{"compound": "SeO2", "space_group": "P212121", "system": "N substituting for O (1-fold site), 1 in 16", "method": "r2SCAN+D3(BJ)", "total magnetic moment per cell [Bohr magnetons]": 1, "maximum spin magnetic moment on a single atom [Bohr magnetons]": 0.663}
{"compound": "Y6NiSn2", "space_group": "P-62m", "method": "r2SCAN meta-GGA", "cell parameter a [Å]": 8.508, "cell parameter along the c axis [Å]": 3.923}
{"compound": "BaTiN2", "space_group": "P4/nmm", "system": "neutral H interstitial (H(i)), 32-site supercell", "method": "r2SCAN meta-GGA", "remark": "doubtful", "total magnetic moment per cell [Bohr magnetons]": 0.185, "maximum spin magnetic moment on a single atom [Bohr magnetons]": 0.023}
{"compound": "WMo", "system": "(100)-oriented slab, t ≈ 8 Å, outermost Mo atoms replaced with Nb", "method": "rev-vdW-DF2", "electronic density of states near the Fermi level (within about 0.2 eV) [states/eV per atom]": 0.866}
{"compound": "15R-silicon carbide", "system": "Ge-for-Si substitution (GeSi) (site 5 of 5), on 1 of 35 sublattice sites", "method": "MACE-MPA-0 (machine-learned potential)", "remark": "doubtful: the cell isn't fully relaxed", "energy of substitution [eV]": 1.3}
{"compound": "NbRh5", "system": "(100)-oriented slab, t ≈ 8 Å, outermost Nb atoms replaced with Ta", "method": "rMS-RPBEl", "electronic density of states near the Fermi level (within about 0.2 eV) [states/eV per atom]": 1.250}
{"compound": "In8Al", "space_group": "I4/mmm", "system": "(100) surface, film 20.3 angstroms in thickness", "method": "r2SCAN meta-GGA", "electron work function [eV]": 4.0}
{"compound": "Hg2SeTe", "space_group": "Fdd2", "method": "MACE-MPA-0 (machine-learned potential)", "volume [Å3/atom]": 34}